fluorinated anatase TiO2(101), with 5.2 terminal F and 5.2 bridging F per nm², after adsorbing 0.9 HF per nm², simulation cell with a 1.16 nm² cross-section parallel to the surface by r²SCAN+rVV10 → mean net atomic charge (Bader) of added H with 1 F neighbors 0.73 e, mean H-F bond distance for added H coordinated to 1 F 0.928 Å
hydroxylated rutile SnO2(110), with 4.7 terminal OH and 4.7 bridging OH per nm², after replacing 9.3 OH per nm² by Br, 1.29 nm² cell by r²SCAN+rVV10 (remark: sensitive to the slab's thickness) → mean net atomic charge (Bader) of added Br with 1 Sn neighbors -0.47 e, mean Br-Sn bond distance for added Br coordinated to 1 Sn 2.525 Å
Si(111)-(2×2) with adatoms and rest atoms and 2.0 HF nm⁻² adsorbed on the initially clean surface, simulation cell with a 1.53 nm² cross-section parallel to the surface by r²SCAN+rVV10 (remark: a rebuilt layer, which a real surface needn't reach) → mean net atomic charge (Bader) of added F with 1 Si neighbors -0.88 e, mean F-Si bond distance for added F coordinated to 1 Si 1.599 Å
rhodium (111) surface, bare before adsorption, with 4.0 × 10¹⁴ F atoms/cm² adsorbed, simulation cell with a 0.75 nm² cross-section parallel to the surface by r²SCAN+rVV10 (remark: r2SCAN+rVV10's magnetism here may be an artefact) → mean q_Bader of added F (fcc hollow, bonded to 3 Rh) -0.63 e, mean bond length d_F–Rh of an fcc-site F adatom bonded to 3 Rh 2.212 Å